Relaxed structures from a DFT study of these cases:
- a 2-atom Cu cluster on bare IrO2(110)
- a single Cu adatom on bare IrO2(110)
- a 3-atom Cu cluster on bare IrO2(110)
- a 4-atom Cu cluster on bare IrO2(110)
- a 5-atom Cu cluster on bare IrO2(110)
- a 6-atom Cu cluster on bare IrO2(110)

They can include metastable forms and reference structures, such as a clean host or a free molecule. Learned potentials proposed many of the starting structures, and made any amorphous part.

A slab (Cu5Ir36O72, net moment 0.2 μB), relaxed in r2SCAN+rVV10 with the first 36 atoms held:
113
Lattice="11.395 0 0 -4.3741 10.5221 0 0 0 27.2" pbc="T T F"
O 0 0 2
O 8.767 1.754 2
O 6.139 3.507 2
O 3.51 5.261 2
O 0.882 7.015 2
O -1.746 8.768 2
O 2.398 0.748 3.21
Ir 4.383 0.877 3.21
Ir 10.081 0.877 3.21
O 6.369 1.006 3.21
O -0.23 2.501 3.21
Ir 1.755 2.63 3.21
Ir 7.453 2.63 3.21
O 3.741 2.76 3.21
O 8.536 4.255 3.21
Ir -0.873 4.384 3.21
Ir 4.824 4.384 3.21
O 1.112 4.514 3.21
O 5.908 6.008 3.21
Ir 2.196 6.138 3.21
Ir 7.894 6.138 3.21
O -1.516 6.267 3.21
O 3.28 7.762 3.21
Ir -0.432 7.892 3.21
Ir 5.266 7.892 3.21
O 7.251 8.021 3.21
O 0.652 9.516 3.21
Ir -3.06 9.645 3.21
Ir 2.638 9.645 3.21
O 4.623 9.775 3.21
O 0 0 4.419
O 8.767 1.754 4.419
O 6.139 3.507 4.419
O 3.51 5.261 4.419
O 0.882 7.015 4.419
O -1.746 8.768 4.419
O 4.484 1.001 5.113
O 1.803 2.713 5.114
O -0.81 4.526 5.116
O 7.979 6.301 5.133
O 5.402 8.078 5.134
O 2.759 9.78 5.125
Ir 5.733 0.037 6.325
O 2.016 0.171 6.304
Ir 3.103 1.792 6.314
O -0.618 1.928 6.303
Ir 0.455 3.557 6.313
O 8.151 3.681 6.308
Ir -2.168 5.308 6.345
O 5.523 5.433 6.309
O 2.899 7.184 6.302
O 0.266 8.942 6.302
Ir 0.027 0.041 6.375
O 6.813 1.664 6.407
Ir 8.794 1.797 6.368
O 4.183 3.422 6.379
Ir 6.168 3.552 6.371
O 1.549 5.178 6.384
Ir 3.54 5.305 6.364
O -1.08 6.929 6.421
Ir 0.909 7.061 6.364
Ir 6.606 7.058 6.367
O 7.691 8.681 6.446
Ir -1.72 8.81 6.379
Ir 3.991 8.803 6.354
O 5.064 10.433 6.438
O 4.406 0.89 7.51
O 1.763 2.658 7.493
O -0.884 4.382 7.526
O 7.836 6.048 7.599
O 5.203 7.794 7.597
O 2.572 9.535 7.555
O 0.04 0.07 8.335
O 8.818 1.848 8.328
O 6.222 3.622 8.337
O 3.586 5.388 8.325
O 0.938 7.123 8.327
O -1.694 8.836 8.344
O 3.795 2.869 9.343
O 2.454 0.862 9.376
Ir 1.793 2.754 9.438
O 1.148 4.653 9.427
Ir 4.45 0.981 9.482
O 6.456 1.089 9.519
O -0.204 2.621 9.46
Ir -0.847 4.52 9.537
Ir 4.882 4.479 9.539
Ir 7.948 6.254 9.532
Ir 5.345 7.993 9.522
Ir 2.727 9.741 9.465
Ir -2.988 9.761 9.546
Ir 10.139 1.003 9.557
Ir 7.525 2.717 9.577
Ir 2.241 6.245 9.552
O 3.352 7.855 9.631
Ir -0.345 7.999 9.582
O 0.742 9.615 9.562
O 4.705 9.874 9.6
O 8.585 4.364 9.678
O 5.966 6.101 9.678
O -1.47 6.389 9.654
O 7.321 8.134 9.659
O 8.847 1.861 10.745
O 0.939 7.084 10.745
O 0.173 0.251 10.803
O 6.088 3.468 10.808
O 3.483 5.213 10.793
O -1.592 9.035 10.816
Cu 3.568 0.108 11.614
Cu 1.356 1.574 11.619
Cu 4.92 2.136 11.608
Cu 2.723 3.616 11.614
Cu 0.324 3.751 11.646

A slab (Cu5Ir36O72), relaxed in r2SCAN+rVV10 with the first 36 atoms held:
113
Lattice="11.395 0 0 -4.3741 10.5221 0 0 0 27.2" pbc="T T F"
O 0 0 2
O 8.767 1.754 2
O 6.139 3.507 2
O 3.51 5.261 2
O 0.882 7.015 2
O -1.746 8.768 2
O 2.398 0.748 3.21
Ir 4.383 0.877 3.21
Ir 10.081 0.877 3.21
O 6.369 1.006 3.21
O -0.23 2.501 3.21
Ir 1.755 2.63 3.21
Ir 7.453 2.63 3.21
O 3.741 2.76 3.21
O 8.536 4.255 3.21
Ir -0.873 4.384 3.21
Ir 4.824 4.384 3.21
O 1.112 4.514 3.21
O 5.908 6.008 3.21
Ir 2.196 6.138 3.21
Ir 7.894 6.138 3.21
O -1.516 6.267 3.21
O 3.28 7.762 3.21
Ir -0.432 7.892 3.21
Ir 5.266 7.892 3.21
O 7.251 8.021 3.21
O 0.652 9.516 3.21
Ir -3.06 9.645 3.21
Ir 2.638 9.645 3.21
O 4.623 9.775 3.21
O 0 0 4.419
O 8.767 1.754 4.419
O 6.139 3.507 4.419
O 3.51 5.261 4.419
O 0.882 7.015 4.419
O -1.746 8.768 4.419
O 4.499 1.062 5.131
O 1.874 2.778 5.13
O -0.757 4.521 5.121
O 7.973 6.245 5.116
O 5.34 8.035 5.114
O 2.715 9.798 5.125
O 2.017 0.173 6.303
O -0.61 1.922 6.296
Ir 0.476 3.543 6.344
O 8.154 3.676 6.295
Ir -2.151 5.293 6.324
O 5.518 5.437 6.296
Ir 6.597 7.059 6.315
O 2.897 7.188 6.305
Ir 3.976 8.811 6.332
O 0.267 8.943 6.306
Ir 0.031 0.044 6.369
Ir 5.718 0.049 6.35
O 6.81 1.669 6.43
Ir 3.101 1.796 6.36
Ir 8.8 1.795 6.364
O 4.18 3.423 6.441
Ir 6.165 3.552 6.368
O 1.555 5.17 6.431
Ir 3.538 5.306 6.382
O -1.073 6.925 6.392
Ir 0.914 7.058 6.369
O 7.691 8.681 6.391
Ir -1.716 8.814 6.361
O 5.063 10.435 6.405
O -0.902 4.304 7.538
O 7.858 6.104 7.5
O 5.266 7.904 7.528
O 4.323 0.789 7.591
O 1.693 2.53 7.588
O 2.572 9.559 7.558
O 0.075 0.131 8.336
O 8.844 1.846 8.318
O 6.191 3.586 8.324
O 0.974 7.12 8.332
O -1.651 8.928 8.314
O 3.59 5.372 8.354
O -1.426 6.376 9.266
Ir 7.987 6.252 9.444
O 7.331 8.125 9.406
Ir 4.447 0.992 9.514
Ir 1.836 2.736 9.509
Ir 7.521 2.714 9.535
O 8.617 4.341 9.503
Ir -0.772 4.49 9.507
O 6.01 6.114 9.535
Ir -0.363 7.999 9.523
Ir 5.333 8 9.522
Ir -3.001 9.75 9.544
Ir 2.691 9.763 9.468
O 4.669 9.894 9.488
Ir 10.135 0.991 9.569
O 6.427 1.113 9.558
O 3.821 2.88 9.6
Ir 4.934 4.5 9.572
O 1.214 4.609 9.591
Ir 2.273 6.241 9.582
O 3.326 7.887 9.598
O 2.462 0.851 9.684
O -0.15 2.605 9.691
O 0.716 9.624 9.682
O 8.821 1.869 10.739
O 6.303 3.679 10.753
O 3.687 5.491 10.836
O 0.835 6.995 10.806
O -1.764 8.757 10.781
O 7.003 10.484 10.81
Cu 8.623 4.881 11.538
Cu -0.517 5.874 11.59
Cu 4.753 6.932 11.625
Cu -2.581 7.255 11.607
Cu 6.123 8.955 11.614

A slab (Cu5Ir36O72), relaxed in RPBE with the first 36 atoms held:
113
Lattice="11.395 0 0 -4.3741 10.5221 0 0 0 27.2" pbc="T T F"
O 0 0 2
O 8.767 1.754 2
O 6.139 3.507 2
O 3.51 5.261 2
O 0.882 7.015 2
O -1.746 8.768 2
O 2.398 0.748 3.21
Ir 4.383 0.877 3.21
Ir 10.081 0.877 3.21
O 6.369 1.006 3.21
O -0.23 2.501 3.21
Ir 1.755 2.63 3.21
Ir 7.453 2.63 3.21
O 3.741 2.76 3.21
O 8.536 4.255 3.21
Ir -0.873 4.384 3.21
Ir 4.824 4.384 3.21
O 1.112 4.514 3.21
O 5.908 6.008 3.21
Ir 2.196 6.138 3.21
Ir 7.894 6.138 3.21
O -1.516 6.267 3.21
O 3.28 7.762 3.21
Ir -0.432 7.892 3.21
Ir 5.266 7.892 3.21
O 7.251 8.021 3.21
O 0.652 9.516 3.21
Ir -3.06 9.645 3.21
Ir 2.638 9.645 3.21
O 4.623 9.775 3.21
O 0 0 4.419
O 8.767 1.754 4.419
O 6.139 3.507 4.419
O 3.51 5.261 4.419
O 0.882 7.015 4.419
O -1.746 8.768 4.419
O 4.507 1.072 5.188
O 1.887 2.796 5.186
O -0.73 4.558 5.172
O 8 6.295 5.169
O 5.378 8.086 5.171
O 2.74 9.837 5.181
O 8.158 3.688 6.35
Ir 0.033 0.048 6.437
Ir 5.721 0.055 6.441
O 2.02 0.18 6.361
Ir 8.801 1.804 6.435
O -0.605 1.931 6.356
Ir 0.478 3.548 6.432
Ir 6.169 3.556 6.442
Ir -2.144 5.297 6.404
Ir 3.542 5.313 6.445
O 5.527 5.445 6.355
Ir 0.917 7.061 6.436
Ir 6.603 7.065 6.405
O 2.902 7.198 6.358
Ir -1.71 8.819 6.428
Ir 3.977 8.821 6.417
O 0.274 8.949 6.363
O 6.812 1.673 6.524
Ir 3.104 1.801 6.451
O 4.182 3.427 6.534
O 1.558 5.173 6.514
O -1.068 6.928 6.481
O 7.697 8.686 6.478
O 5.063 10.443 6.501
O 7.894 6.124 7.627
O 4.331 0.803 7.723
O 1.7 2.54 7.717
O -0.905 4.309 7.657
O 5.255 7.904 7.652
O 2.568 9.56 7.688
O -1.644 8.924 8.437
O 0.081 0.136 8.46
O 8.839 1.849 8.454
O 6.199 3.587 8.459
O 3.567 5.358 8.469
O 0.971 7.119 8.459
O 7.324 8.119 9.54
O 5.985 6.114 9.604
Ir 7.978 6.234 9.629
O -1.43 6.373 9.556
Ir 4.451 0.994 9.704
Ir 10.137 0.986 9.749
Ir 1.84 2.728 9.704
Ir 7.554 2.742 9.736
O 8.644 4.353 9.724
Ir -0.767 4.489 9.71
Ir 4.908 4.499 9.724
Ir -0.364 7.998 9.703
Ir 5.328 8.002 9.684
Ir -2.997 9.742 9.711
Ir 2.693 9.773 9.653
O 4.669 9.892 9.713
O 6.433 1.131 9.79
O 3.82 2.873 9.839
O 1.217 4.603 9.801
Ir 2.269 6.244 9.76
O 3.327 7.894 9.813
O 2.465 0.842 9.892
O -0.148 2.606 9.89
O 0.718 9.626 9.873
O 8.827 1.848 10.952
O 6.304 3.751 11.014
O 3.68 5.473 11.031
O 0.846 7.026 11.02
O -1.756 8.747 10.989
O 7.018 10.479 11.014
Cu 7.221 5.304 11.903
Cu -0.487 5.829 11.877
Cu 4.908 6.814 11.914
Cu -2.773 7.287 11.893
Cu 6.253 8.857 11.897

A slab (Cu5Ir36O72), relaxed in PBEsol with the first 36 atoms held:
113
Lattice="11.395 0 0 -4.3741 10.5221 0 0 0 27.2" pbc="T T F"
O 0 0 2
O 8.767 1.754 2
O 6.139 3.507 2
O 3.51 5.261 2
O 0.882 7.015 2
O -1.746 8.768 2
O 2.398 0.748 3.21
Ir 4.383 0.877 3.21
Ir 10.081 0.877 3.21
O 6.369 1.006 3.21
O -0.23 2.501 3.21
Ir 1.755 2.63 3.21
Ir 7.453 2.63 3.21
O 3.741 2.76 3.21
O 8.536 4.255 3.21
Ir -0.873 4.384 3.21
Ir 4.824 4.384 3.21
O 1.112 4.514 3.21
O 5.908 6.008 3.21
Ir 2.196 6.138 3.21
Ir 7.894 6.138 3.21
O -1.516 6.267 3.21
O 3.28 7.762 3.21
Ir -0.432 7.892 3.21
Ir 5.266 7.892 3.21
O 7.251 8.021 3.21
O 0.652 9.516 3.21
Ir -3.06 9.645 3.21
Ir 2.638 9.645 3.21
O 4.623 9.775 3.21
O 0 0 4.419
O 8.767 1.754 4.419
O 6.139 3.507 4.419
O 3.51 5.261 4.419
O 0.882 7.015 4.419
O -1.746 8.768 4.419
O 4.519 1.092 5.145
O 1.9 2.816 5.145
O -0.717 4.571 5.129
O 8.014 6.312 5.123
O 5.387 8.104 5.125
O 2.75 9.857 5.137
O 2.026 0.187 6.289
O -0.601 1.938 6.287
Ir 0.489 3.558 6.348
O 8.164 3.693 6.28
Ir -2.134 5.307 6.315
O 5.531 5.452 6.283
Ir 6.611 7.077 6.313
O 2.907 7.204 6.287
Ir 3.981 8.835 6.328
O 0.278 8.956 6.292
Ir 0.041 0.06 6.37
Ir 5.727 0.066 6.356
Ir 3.112 1.811 6.367
Ir 8.807 1.813 6.369
Ir 6.177 3.567 6.376
O 1.568 5.187 6.445
Ir 3.549 5.321 6.38
O -1.056 6.941 6.408
Ir 0.926 7.072 6.37
O 7.706 8.702 6.401
Ir -1.704 8.829 6.361
O 5.072 10.457 6.429
O 6.82 1.687 6.455
O 4.193 3.439 6.466
O -0.906 4.307 7.528
O 7.902 6.135 7.485
O 5.259 7.916 7.511
O 4.331 0.801 7.593
O 1.703 2.541 7.589
O 2.567 9.56 7.557
O 0.092 0.154 8.34
O 8.852 1.867 8.334
O 6.213 3.604 8.342
O 0.986 7.135 8.339
O -1.63 8.947 8.314
O 3.58 5.377 8.351
O 7.338 8.135 9.329
O 6.004 6.138 9.386
Ir 7.996 6.252 9.43
O -1.413 6.391 9.351
Ir 4.465 1.018 9.532
Ir 1.858 2.748 9.532
O 8.664 4.376 9.528
Ir -0.747 4.503 9.517
Ir -0.347 8.023 9.527
Ir 5.34 8.023 9.483
Ir -2.983 9.762 9.537
Ir 2.706 9.796 9.482
O 4.676 9.909 9.538
Ir 10.149 1.002 9.579
O 6.444 1.151 9.619
Ir 7.572 2.766 9.566
Ir 4.926 4.523 9.554
O 1.232 4.617 9.631
Ir 2.285 6.266 9.594
O 3.344 7.919 9.626
O 2.481 0.865 9.709
O -0.131 2.627 9.701
O 3.833 2.892 9.672
O 0.734 9.653 9.683
O 8.846 1.874 10.742
O 6.344 3.812 10.801
O 3.723 5.528 10.818
O 0.85 7.034 10.804
O -1.754 8.749 10.773
O 7.017 10.469 10.8
Cu 7.221 5.362 11.608
Cu -0.551 5.946 11.561
Cu 4.975 6.816 11.613
Cu -2.778 7.319 11.595
Cu 6.312 8.841 11.599

A slab (Cu5Ir36O72), relaxed in RPBE with the first 36 atoms held:
113
Lattice="11.395 0 0 -4.3741 10.5221 0 0 0 27.2" pbc="T T F"
O 0 0 2
O 8.767 1.754 2
O 6.139 3.507 2
O 3.51 5.261 2
O 0.882 7.015 2
O -1.746 8.768 2
O 2.398 0.748 3.21
Ir 4.383 0.877 3.21
Ir 10.081 0.877 3.21
O 6.369 1.006 3.21
O -0.23 2.501 3.21
Ir 1.755 2.63 3.21
Ir 7.453 2.63 3.21
O 3.741 2.76 3.21
O 8.536 4.255 3.21
Ir -0.873 4.384 3.21
Ir 4.824 4.384 3.21
O 1.112 4.514 3.21
O 5.908 6.008 3.21
Ir 2.196 6.138 3.21
Ir 7.894 6.138 3.21
O -1.516 6.267 3.21
O 3.28 7.762 3.21
Ir -0.432 7.892 3.21
Ir 5.266 7.892 3.21
O 7.251 8.021 3.21
O 0.652 9.516 3.21
Ir -3.06 9.645 3.21
Ir 2.638 9.645 3.21
O 4.623 9.775 3.21
O 0 0 4.419
O 8.767 1.754 4.419
O 6.139 3.507 4.419
O 3.51 5.261 4.419
O 0.882 7.015 4.419
O -1.746 8.768 4.419
O 4.518 1.072 5.171
O 1.883 2.83 5.171
O -0.767 4.577 5.177
O 8.016 6.341 5.187
O 5.406 8.083 5.187
O 2.775 9.817 5.177
Ir 0.033 0.047 6.443
Ir 5.733 0.045 6.41
O 2.02 0.182 6.357
Ir 3.1 1.8 6.414
Ir 8.801 1.802 6.432
O -0.606 1.933 6.351
Ir 0.469 3.558 6.41
Ir 6.17 3.556 6.438
O 8.154 3.689 6.357
Ir -2.166 5.316 6.434
Ir 3.543 5.309 6.438
O 5.53 5.441 6.365
Ir 0.914 7.065 6.432
Ir 6.611 7.062 6.449
O 2.905 7.192 6.357
Ir -1.716 8.817 6.443
Ir 3.994 8.809 6.434
O 0.271 8.951 6.351
O 6.817 1.668 6.498
O 4.185 3.426 6.489
O 1.552 5.181 6.498
O -1.075 6.933 6.519
O 7.694 8.685 6.53
O 5.069 10.438 6.519
O 4.393 0.869 7.648
O 1.745 2.636 7.648
O -0.944 4.296 7.67
O 7.84 6.066 7.719
O 5.219 7.814 7.719
O 2.583 9.546 7.67
O 8.832 1.848 8.445
O 0.944 7.111 8.445
O 0.05 0.082 8.464
O 6.219 3.619 8.46
O 3.582 5.379 8.46
O -1.69 8.845 8.464
O 2.472 0.859 9.637
O 3.802 2.853 9.587
Ir -0.834 4.512 9.628
Ir 2.741 9.73 9.628
Ir 4.469 0.969 9.672
Ir 10.143 1.005 9.737
O 6.467 1.079 9.703
Ir 1.808 2.745 9.673
Ir 7.53 2.709 9.733
Ir 4.882 4.47 9.716
O 1.142 4.632 9.704
Ir 2.239 6.24 9.733
Ir 7.948 6.253 9.699
Ir -0.338 7.998 9.737
Ir 5.352 7.986 9.699
Ir -2.981 9.764 9.722
O -0.188 2.634 9.76
O 8.586 4.363 9.837
O -1.464 6.387 9.791
O 3.361 7.849 9.837
O 0.758 9.606 9.759
O 4.713 9.868 9.791
O 5.968 6.097 9.896
O 7.326 8.133 9.86
O 8.824 1.842 10.943
O 0.942 7.102 10.943
O 0.161 0.246 11.018
O 6.107 3.457 11.01
O 3.476 5.213 11.011
O -1.58 9.011 11.017
Cu 3.59 0.034 11.938
Cu 1.282 1.575 11.938
Cu 4.988 2.138 11.929
Cu 2.687 3.674 11.93
Cu 3.135 1.851 13.485

A slab (Cu5Ir36O72), relaxed in PBEsol with the first 36 atoms held:
113
Lattice="11.395 0 0 -4.3741 10.5221 0 0 0 27.2" pbc="T T F"
O 0 0 2
O 8.767 1.754 2
O 6.139 3.507 2
O 3.51 5.261 2
O 0.882 7.015 2
O -1.746 8.768 2
O 2.398 0.748 3.21
Ir 4.383 0.877 3.21
Ir 10.081 0.877 3.21
O 6.369 1.006 3.21
O -0.23 2.501 3.21
Ir 1.755 2.63 3.21
Ir 7.453 2.63 3.21
O 3.741 2.76 3.21
O 8.536 4.255 3.21
Ir -0.873 4.384 3.21
Ir 4.824 4.384 3.21
O 1.112 4.514 3.21
O 5.908 6.008 3.21
Ir 2.196 6.138 3.21
Ir 7.894 6.138 3.21
O -1.516 6.267 3.21
O 3.28 7.762 3.21
Ir -0.432 7.892 3.21
Ir 5.266 7.892 3.21
O 7.251 8.021 3.21
O 0.652 9.516 3.21
Ir -3.06 9.645 3.21
Ir 2.638 9.645 3.21
O 4.623 9.775 3.21
O 0 0 4.419
O 8.767 1.754 4.419
O 6.139 3.507 4.419
O 3.51 5.261 4.419
O 0.882 7.015 4.419
O -1.746 8.768 4.419
O 4.528 1.085 5.126
O 1.892 2.845 5.126
O -0.757 4.596 5.133
O 8.032 6.366 5.143
O 5.423 8.107 5.143
O 2.788 9.834 5.133
Ir 5.746 0.057 6.324
O 2.027 0.192 6.285
Ir 3.11 1.815 6.325
O -0.6 1.943 6.279
Ir 0.475 3.574 6.324
O 8.16 3.698 6.284
Ir -2.158 5.33 6.349
O 5.536 5.451 6.289
O 2.911 7.201 6.284
Ir 4.003 8.822 6.349
O 0.278 8.961 6.28
Ir 0.042 0.06 6.377
O 6.829 1.685 6.429
Ir 8.81 1.816 6.365
O 4.197 3.444 6.416
Ir 6.18 3.57 6.37
O 1.562 5.199 6.429
Ir 3.552 5.324 6.37
Ir 0.923 7.079 6.365
Ir 6.62 7.076 6.363
Ir -1.706 8.83 6.377
O -1.064 6.95 6.453
O 7.705 8.702 6.464
O 5.08 10.454 6.453
O 4.402 0.88 7.513
O 1.751 2.649 7.513
O -0.945 4.294 7.541
O 2.582 9.544 7.541
O 7.839 6.061 7.586
O 5.216 7.811 7.586
O 0.069 0.112 8.344
O 8.854 1.879 8.324
O 6.242 3.651 8.336
O 3.603 5.412 8.336
O 0.964 7.143 8.324
O -1.669 8.876 8.344
O 2.498 0.898 9.435
O 3.823 2.884 9.387
Ir 4.495 1.002 9.479
O 6.492 1.108 9.522
Ir 1.828 2.781 9.479
Ir 4.904 4.504 9.54
Ir -0.812 4.551 9.458
O 1.159 4.667 9.522
Ir 7.971 6.29 9.52
Ir 5.377 8.021 9.52
Ir 2.768 9.766 9.458
Ir 10.169 1.043 9.564
O -0.164 2.675 9.574
Ir 7.554 2.744 9.559
O 8.611 4.401 9.648
Ir 2.262 6.275 9.559
O -1.444 6.421 9.612
O 3.387 7.887 9.648
Ir -0.313 8.037 9.564
O 0.787 9.644 9.574
Ir -2.957 9.8 9.55
O 4.737 9.9 9.612
O 5.993 6.135 9.703
O 7.347 8.165 9.677
O 8.848 1.878 10.731
O 0.965 7.138 10.731
O 0.203 0.306 10.8
O 6.116 3.476 10.79
O 3.489 5.229 10.79
O -1.542 9.074 10.8
Cu 3.6 0.092 11.638
Cu 1.331 1.606 11.638
Cu 4.991 2.185 11.631
Cu 2.73 3.693 11.631
Cu 3.161 1.891 13.081

A slab (Cu6Ir36O72), relaxed in r2SCAN+rVV10 with the first 36 atoms held:
114
Lattice="11.395 0 0 -4.3741 10.5221 0 0 0 27.2" pbc="T T F"
O 0 0 2
O 8.767 1.754 2
O 6.139 3.507 2
O 3.51 5.261 2
O 0.882 7.015 2
O -1.746 8.768 2
O 2.398 0.748 3.21
Ir 4.383 0.877 3.21
Ir 10.081 0.877 3.21
O 6.369 1.006 3.21
O -0.23 2.501 3.21
Ir 1.755 2.63 3.21
Ir 7.453 2.63 3.21
O 3.741 2.76 3.21
O 8.536 4.255 3.21
Ir -0.873 4.384 3.21
Ir 4.824 4.384 3.21
O 1.112 4.514 3.21
O 5.908 6.008 3.21
Ir 2.196 6.138 3.21
Ir 7.894 6.138 3.21
O -1.516 6.267 3.21
O 3.28 7.762 3.21
Ir -0.432 7.892 3.21
Ir 5.266 7.892 3.21
O 7.251 8.021 3.21
O 0.652 9.516 3.21
Ir -3.06 9.645 3.21
Ir 2.638 9.645 3.21
O 4.623 9.775 3.21
O 0 0 4.419
O 8.767 1.754 4.419
O 6.139 3.507 4.419
O 3.51 5.261 4.419
O 0.882 7.015 4.419
O -1.746 8.768 4.419
O 4.36 0.89 5.13
O 1.754 2.629 5.136
O -0.852 4.367 5.13
O 7.915 6.12 5.117
O 5.264 7.889 5.113
O 2.613 9.657 5.116
Ir 5.689 0.005 6.335
Ir -2.18 5.255 6.336
O 5.498 5.387 6.345
Ir 6.59 7.007 6.311
O 2.863 7.145 6.344
O 7.667 8.637 6.344
Ir 3.941 8.775 6.311
O 5.032 10.395 6.343
Ir 0.001 0.001 6.368
O 1.984 0.129 6.378
O 6.778 1.625 6.363
Ir 3.062 1.758 6.365
Ir 8.764 1.755 6.375
O -0.643 1.882 6.379
O 4.152 3.378 6.376
Ir 0.447 3.502 6.365
Ir 6.14 3.505 6.375
O 8.127 3.634 6.365
O 1.525 5.131 6.377
Ir 3.508 5.258 6.368
O -1.101 6.883 6.363
Ir 0.88 7.015 6.375
Ir -1.745 8.767 6.375
O 0.236 8.9 6.365
O 7.909 6.128 7.521
O 5.266 7.891 7.476
O 2.622 9.655 7.521
O 4.381 0.881 7.581
O 1.756 2.632 7.613
O -0.868 4.383 7.581
O 0.032 0.048 8.328
O 8.764 1.771 8.347
O 6.139 3.487 8.347
O 3.477 5.21 8.328
O 0.862 7.007 8.347
O -1.728 8.773 8.347
O 5.912 6.008 9.38
O 3.278 7.766 9.379
Ir 5.264 7.89 9.426
O 7.251 8.015 9.381
O 4.617 9.772 9.38
Ir 4.362 0.888 9.508
Ir 1.754 2.629 9.55
Ir -0.855 4.369 9.508
Ir 7.909 6.126 9.511
Ir 2.621 9.654 9.51
Ir 10.072 0.863 9.554
O 6.34 1.024 9.608
Ir 7.452 2.629 9.6
O 8.563 4.234 9.608
Ir 4.831 4.395 9.554
Ir 2.204 6.148 9.554
O -1.488 6.247 9.608
Ir -0.433 7.89 9.6
O 0.622 9.533 9.608
Ir -3.07 9.632 9.554
O 2.387 0.741 9.681
O -0.233 2.488 9.681
O 3.741 2.77 9.681
O 1.121 4.517 9.681
O 8.694 1.592 10.832
O 6.209 3.666 10.832
O 3.616 5.419 10.802
O 1.002 7.141 10.832
O -1.867 8.639 10.832
O 6.913 10.361 10.802
Cu 6.919 5.311 11.625
Cu 4.593 6.891 11.614
Cu 8.28 7.352 11.625
Cu 2.253 8.427 11.625
Cu 5.93 8.893 11.614
Cu 3.61 10.466 11.625

A slab (Cu6Ir36O72), relaxed in r2SCAN+rVV10 with the first 36 atoms held:
114
Lattice="11.395 0 0 -4.3741 10.5221 0 0 0 27.2" pbc="T T F"
O 0 0 2
O 8.767 1.754 2
O 6.139 3.507 2
O 3.51 5.261 2
O 0.882 7.015 2
O -1.746 8.768 2
O 2.398 0.748 3.21
Ir 4.383 0.877 3.21
Ir 10.081 0.877 3.21
O 6.369 1.006 3.21
O -0.23 2.501 3.21
Ir 1.755 2.63 3.21
Ir 7.453 2.63 3.21
O 3.741 2.76 3.21
O 8.536 4.255 3.21
Ir -0.873 4.384 3.21
Ir 4.824 4.384 3.21
O 1.112 4.514 3.21
O 5.908 6.008 3.21
Ir 2.196 6.138 3.21
Ir 7.894 6.138 3.21
O -1.516 6.267 3.21
O 3.28 7.762 3.21
Ir -0.432 7.892 3.21
Ir 5.266 7.892 3.21
O 7.251 8.021 3.21
O 0.652 9.516 3.21
Ir -3.06 9.645 3.21
Ir 2.638 9.645 3.21
O 4.623 9.775 3.21
O 0 0 4.419
O 8.767 1.754 4.419
O 6.139 3.507 4.419
O 3.51 5.261 4.419
O 0.882 7.015 4.419
O -1.746 8.768 4.419
O 4.309 0.715 5.129
O 1.687 2.48 5.114
O -0.94 4.284 5.111
O 7.78 6.016 5.114
O 5.145 7.76 5.129
O 2.516 9.463 5.134
O 6.755 1.581 6.309
Ir 3.053 1.703 6.333
O 4.125 3.333 6.307
Ir 0.424 3.456 6.307
O 1.499 5.085 6.301
Ir 9.167 5.226 6.307
O -1.137 6.844 6.301
Ir 6.54 6.98 6.332
O 7.633 8.596 6.306
O 5.005 10.351 6.309
O 1.964 0.083 6.414
Ir 8.737 1.709 6.361
O -0.669 1.836 6.38
Ir 6.107 3.466 6.37
O 8.091 3.594 6.38
Ir 3.483 5.217 6.375
O 5.461 5.353 6.414
Ir 0.854 6.973 6.37
O 2.839 7.102 6.441
Ir -1.776 8.726 6.375
Ir 3.915 8.732 6.363
O 0.212 8.854 6.441
Ir 1.304 10.474 6.363
Ir 6.995 10.477 6.37
O 1.764 2.606 7.516
O -0.884 4.367 7.472
O 7.868 6.136 7.516
O 4.451 0.965 7.578
O 5.321 7.988 7.578
O 2.697 9.735 7.608
O 8.675 1.616 8.318
O 6.061 3.414 8.34
O 3.465 5.17 8.344
O 0.851 6.967 8.327
O -1.812 8.691 8.344
O 6.965 10.414 8.34
O -0.29 2.403 9.354
O 8.469 4.162 9.355
Ir -0.939 4.285 9.416
O 1.047 4.41 9.387
O -1.586 6.167 9.388
Ir 4.336 0.76 9.5
Ir 10.024 0.791 9.543
Ir 1.706 2.52 9.5
Ir 7.396 2.545 9.543
Ir 2.12 6.025 9.549
Ir 7.811 6.05 9.5
Ir -0.507 7.778 9.549
Ir 5.176 7.803 9.5
Ir 2.568 9.542 9.539
O 2.364 0.626 9.58
O 3.701 2.643 9.616
Ir 4.758 4.284 9.592
O 5.81 5.931 9.58
O 7.159 7.94 9.616
Ir -3.127 9.546 9.592
O 6.315 0.915 9.678
O 3.202 7.658 9.654
O 0.586 9.403 9.653
O 4.56 9.689 9.679
O 0.008 0.071 10.821
O 8.811 1.819 10.789
O 6.201 3.541 10.821
O 3.321 5.033 10.826
O 0.708 6.753 10.798
O -1.883 8.506 10.826
Cu 0.705 1.722 11.61
Cu 9.79 3.286 11.599
Cu 2.058 3.75 11.614
Cu 7.458 4.82 11.61
Cu -0.275 5.28 11.605
Cu -2.584 6.848 11.614
